Computed values

When a W atom (in F5W; bonded to 5 F, and to Rh of the surface) of the adsorbed product of the step WF6 → WF5* + F* on bare (111)-oriented rhodium surface (at a coverage of 1.01/nm²) is calculated with r2SCAN on r2SCAN+rVV10 geometries (remark: the product may have lower forms), the Bader charge of W (ground state) is 2.86 e, the Bader charge of W (with the core hole, counting its charge) is 2.47 e and the adsorbate's gain of Bader electrons with the core hole (which overstates the charge transfer) is 1.19.
We ran r2SCAN meta-GGA on a W atom (bonded to 2 O at 2.07 to 2.20 Å and 6 W at 2.52 to 3.19 Å; 2.1 Å from the defect's centre; in the electrode's outer plane that the polarization points away from) at an O vacancy (1.4 Å outside the electrode's outer plane that the polarization points away from) in a stack of orthorhombic Hf0.5Zr0.5O2 between W(001) electrodes with 6.0 more O per nm² (remark: one small model of the interface; the stack has a lower, rebuilt form; atoms move off their sites; the defect has rebonded away from its first site) and found that its Bader charge of W (ground state) is 0.56 e.
We ran r2SCAN on r2SCAN+rVV10 geometries on a surface W atom (bonded to H and 10 W, and to Si of the adsorbate; level with the adsorbate-free surface's top heavy atom; one of 2 alike) beside intact adsorbed SiH2I2 on bare (110)-oriented tungsten surface (at a coverage of 0.88/nm²) (remark: at best metastable, as a reacted form is lower) and found that its Bader charge of W (ground state) is 0.12 e and its Bader charge of W (with the core hole, counting its charge) is -0.52 e.